Calculated properties

At the DFT (LDA) level, the (031) facet of Cu5Au6 (Immm, #71) shows an E_vac − E_F of 5.19 eV.